Computed values

| crystal | space group | case | functional | remark | formation energy [eV] |
|---|---|---|---|---|---|
| triclinic InGa$_{2}$AlP$_{4}$ | P1 | neutral gallium vacancy (V$_{Ga}$) (site 2 of 2), 48 atoms per supercell, pure elements as reference | PET-MAD-S 1.6 (machine-learned potential) | - | 4.46 |
| cubic Nb$_{6}$RhAu | Pm-3 | neutral gold vacancy (V$_{Au}$), 32 atoms per supercell, pure elements as reference | BEEF-vdW | doubtful: it includes the strain energy of another functional's geometry | 3.20 |
| monoclinic Ga$_{2}$B$_{3}$N$_{5}$ | Cm | neutral nitrogen vacancy (V$_{N}$) (site 5 of 5), 30 atoms per supercell, pure elements as reference | DFT (r2SCAN) | - | 4.82 |
| Ti3Pd4Al | Pmma | neutral Ti vacancy (site 3 of 3), 32-atom cell, from the pure elements | hybrid DFT (HSE06) | doubtful: it includes the strain energy of another functional's geometry | 1.17 |
| rhombohedral LaNiCu$_{2}$ | R3m | neutral copper vacancy (V$_{Cu}$) (6-fold site), 32 atoms per supercell, pure elements as reference | DFT-PBEsol | - | 1.45 |
| tetragonal Ca$_{2}$Ir$_{4}$Ga$_{3}$Al | P-4m2 | neutral gallium vacancy (V$_{Ga}$) (4-fold site), 30 atoms per supercell, pure elements as reference | PET-OMat-S (machine-learned potential) | - | 2.02 |
| tetragonal YAuBi$_{2}$ | P4/mmm | neutral yttrium vacancy (V$_{Y}$), 32 atoms per supercell, pure elements as reference | PET-OMat-S (machine-learned potential) | - | 1.65 |
| monoclinic Y$_{4}$Al$_{4}$O$_{11}$ | Pm | neutral aluminum vacancy (V$_{Al}$) (5-fold site), 38 atoms per supercell, pure elements as reference | r2SCAN+D3(BJ) | - | 2.83 |
| tetragonal Cr$_{3}$Al$_{4}$ | I4/mmm | neutral chromium vacancy (V$_{Cr}$) (8-fold site), in the chromium-rich limit, using a cell of 35 atoms | DFT-PBEsol | - | 0.96 |
| rhombohedral SrCa$_{2}$Zn$_{2}$Ga$_{2}$ | R-3m | neutral zinc vacancy (V$_{Zn}$), 28 atoms per supercell, pure elements as reference | DFT-PBEsol | - | 1.17 |
| rhombohedral Mg$_{2}$LaNi$_{9}$ | R-3m | neutral nickel vacancy (V$_{Ni}$) (site 2 of 3), 36 atoms per supercell, pure elements as reference | hybrid DFT (HSE06) | doubtful: it includes the strain energy of another functional's geometry | 0.33 |
| Hf4S3Se4Te | Pm | neutral Li interstitial, 24-atom cell, from the pure elements | r2SCAN+D3(BJ) | - | -1.60 |
| orthorhombic SnSi$_{11}$ | C222 | neutral silicon vacancy (V$_{Si}$) (site 4 of 5), in the tin-rich limit, using a cell of 24 atoms | DFT (LDA) | doubtful: it includes the strain energy of another functional's geometry | 3.41 |
| tetragonal La$_{2}$Pt$_{4}$Al$_{3}$Sn | P-4m2 | neutral platinum vacancy (V$_{Pt}$) (site 1 of 3), 30 atoms per supercell, pure elements as reference | hybrid DFT (HSE06) | doubtful: it includes the strain energy of another functional's geometry | 2.23 |
| cubic Ti$_{7}$Al | Fm-3m | neutral aluminum vacancy (V$_{Al}$), in the aluminum-rich limit, using a cell of 32 atoms | PET-OMat-S (machine-learned potential) | - | 3.02 |
| tetragonal CaRu$_{2}$P$_{2}$ | I4/mmm | neutral ruthenium vacancy (V$_{Ru}$), 25 atoms per supercell, pure elements as reference | DFT (r2SCAN) | - | 1.86 |
| monoclinic Ba$_{5}$Sr$_{2}$Ca$_{5}$ | C2/m | neutral calcium antisite on the barium site (Ca$_{Ba}$) (next to 2 Ba, 8 Ca and 4 Sr), 36 atoms per supercell, pure elements as reference | DFT-PBEsol | - | 0.11 |
| Si7C3Ge4 | Cm | neutral Ge-on-Si antisite (site 3 of 7), 42-atom cell, from the pure elements | DFT-PBEsol | - | 0.35 |
| hexagonal Mn$_{6}$BGe$_{2}$ | P-62m | neutral manganese vacancy (V$_{Mn}$) (13-fold site), 27 atoms per supercell, pure elements as reference | DFT (LDA) | doubtful: it includes the strain energy of another functional's geometry | 1.11 |
| trigonal ZnBi$_{2}$O$_{6}$ | P-31m | neutral oxygen vacancy (V$_{O}$), 27 atoms per supercell, pure elements as reference | SOGGA | doubtful: it includes the strain energy of another functional's geometry | 0.54 |
| trigonal Cd$_{3}$ZnS$_{2}$Te$_{2}$ | P3m1 | neutral cadmium antisite on the tellurium site (Cd$_{Te}$) (next to 4 Cd), 32 atoms per supercell, pure elements as reference | hybrid DFT (HSE06) | doubtful: it includes the strain energy of another functional's geometry | 3.12 |
| TiSnPt2Se8 | C2/m | neutral Sn interstitial, 24-atom cell, from the pure elements | r2SCAN+rVV10 | - | 0.80 |
| TaSnPtS$_{6}$ | - | neutral sulfur vacancy (V$_{S}$) (next to 1 Pt and 2 Sn) in a sheet, 27 atoms per supercell, pure elements as reference | PET-MAD-S 1.6 (machine-learned potential) | - | 0.90 |
| HfRh4Ga3 | P4/mmm | neutral Rh-on-Ga antisite (site 1 of 3), 32-atom cell, from the pure elements | DFT (r2SCAN) | - | 2.09 |